{"formula": "BaCaCrF7", "sg": "P2/c", "case": "(111) surface, ending in F (out of 3 F) over 4 F, 2 F (out of 3 F) and CrF", "xc": "r²SCAN+U", "magnetization integrated within the sphere around each topmost Cr atom [μ_B]": 2.29}
{"formula": "CrAu₄(121) surface", "sg": "I4/m", "case": "terminated by CrAu₄ over CrAu₄", "xc": "r²SCAN", "magnetization integrated within the sphere around each topmost Cr atom [μ_B]": 3.88}
{"formula": "KNaEuNbO5", "sg": "P4/nmm", "case": "(101) surface, ending in half a plane of Na over 2 O", "xc": "r²SCAN", "magnetization integrated within the sphere around each topmost Eu atom [μ_B]": 5.99}
{"formula": "Ba₂VSe₄(101̄) surface", "sg": "P2₁/m", "case": "terminated by Ba over Se", "xc": "r²SCAN+rVV10", "magnetization integrated within the sphere around each topmost V atom [μ_B]": 0.91}
{"formula": "C₂H₈Cl₂CuN₄(100) surface", "sg": "C2/c", "case": "terminated by H over H, C, H, H and H", "xc": "r²SCAN+rVV10", "magnetization integrated within the sphere around each topmost Cu atom [μ_B]": 0.56}
{"formula": "Fe₅CoGe₆(100) surface", "sg": "P2/m", "case": "terminated by a half layer of Fe over FeGe₃", "xc": "r²SCAN", "magnetization integrated within the sphere around each topmost Fe atom [μ_B]": 2.77}
{"formula": "fct iron platinum(101) surface", "case": "terminated by FePt over FePt", "xc": "r²SCAN", "magnetization integrated within the sphere around each topmost Pt atom [μ_B]": 0.42, "magnetization integrated within the sphere around each topmost Fe atom [μ_B]": 3.44}
{"formula": "Ba₂GdCl₇(001) surface", "sg": "P2₁/c", "case": "terminated by Cl over Ba, Cl and Cl", "xc": "r²SCAN+rVV10", "magnetization integrated within the sphere around each topmost Gd atom [μ_B]": 6.95}
{"formula": "Ca₄FeN₄(101) surface", "sg": "Ibca", "case": "terminated by a half layer of N over CaN", "xc": "r²SCAN", "magnetization integrated within the sphere around each topmost Fe atom [μ_B]": 1.74}
{"formula": "PuGa₂(101̄0) surface", "sg": "P6/mmm", "case": "terminated by a half layer of Pu over Ga", "xc": "r²SCAN", "magnetization integrated within the sphere around each topmost Pu atom [μ_B]": 5.29}
{"formula": "YbSb₂S₄(100) surface", "sg": "Pnma", "case": "terminated by S over YbS and Sb", "xc": "r²SCAN", "magnetization integrated within the sphere around each topmost Yb atom [μ_B]": 0.52}
{"formula": "SmRu₂(101̄1) surface", "sg": "P6₃/mmc", "case": "terminated by a half layer of Ru over SmRu", "xc": "r²SCAN", "remark": "4f moments left out", "magnetization integrated within the sphere around each topmost Ru atom [μ_B]": 0.17}